First-principles data

| Formula | System | Theory | Remark | Tensile (+) or compressive (−) surface stress along the cell's 5.06 Å axis [N/m] | Surface stress ⊥ 5.06 Å cell edge (+ tensile, − compressive) [N/m] | Magnitude of the surface stress f$_{xy}$ (x along the 5.06 Å cell edge) [N/m] |
|---|---|---|---|---|---|---|
| substrate-free Hf$_{0.5}$Zr$_{0.5}$O$_2$ film 8 cation layers thick, cut parallel to the (210) plane of the antipolar Pbca crystal | indexed on a 10.0 × 5.2 × 5.1 Å cell, Hf and Zr in alternate planes, with 6 H2O taken up on each face per 73 Å² cell | r2SCAN+rVV10 | not checked against measurements | -0.34 | 0.01 | 0.00 |